Simulation summary

Co$_3$Cr$_4$(PO$_4$)$_6$ (P$\bar{1}$), (0 1 0) face, outermost layer O (out of CrO$_3$), subsurface CrO$_2$ (out of CrO$_3$) and P by r2SCAN+U → moment within spheres of topmost atoms (Cr) 2.31 μB, moment within spheres of topmost atoms (Co) 2.54 μB
CuMg2V2O8 (P21/c), (10-1) surface, ending in O over O and O by r2SCAN meta-GGA → moment within spheres of topmost atoms (Cu) 0.60 μB
Sc$_2$FeSi$_2$ (C2/m), (0 1 0) face, outermost layer Sc$_2$FeSi$_2$, subsurface Sc$_2$FeSi$_2$ by r2SCAN meta-GGA → moment within spheres of topmost atoms (Fe) 2.49 μB
Gd2Re3B6 (C2/c), (11-1) surface, ending in B over Gd by r2SCAN meta-GGA → moment within spheres of topmost atoms (Gd) 7.02 μB
UPdSb (P63/mmc), (0001) surface, ending in half a plane of U over PdSb by r2SCAN meta-GGA → moment within spheres of topmost atoms (U) 2.81 μB
NiSc$_7$Cl$_{12}$ (R$\bar{3}$), (11$\bar{2}$0) face, outermost layer Cl, subsurface Cl and Cl by r2SCAN meta-GGA → moment within spheres of topmost atoms (Sc) 0.00 μB
Fe3AlC (R-3m), (11-20) surface, ending in half a plane of Fe over FeAlC by r2SCAN meta-GGA → moment within spheres of topmost atoms (Fe) 2.52 μB
MnSiO$_3$ (Pbcn), (1 1 0) face, outermost layer O, subsurface Mn by r2SCAN+U → moment within spheres of topmost atoms (Mn) 4.03 μB
Y$_3$Co (Pnma), (1 0 0) face, outermost layer 2 Y, subsurface Co by r2SCAN meta-GGA → moment within spheres of topmost atoms (Co) 0.74 μB
Sr$_3$Fe$_2$O$_5$ (Cmmm), (1 1 0) face, outermost layer a half-occupied layer of Sr, subsurface O, Sr and O by r2SCAN+U → moment within spheres of topmost atoms (Fe) 3.17 μB
1T-VSe$_2$, (0001) face, outermost layer Se, subsurface V by r2SCAN+rVV10 → moment within spheres of topmost atoms (V) 1.24 μB
Th2S3-type Ti$_2$O$_3$ (Pnma), (1 0 1) face, outermost layer O, subsurface O and TiO by r2SCAN+U → moment within spheres of topmost atoms (Ti) 0.40 μB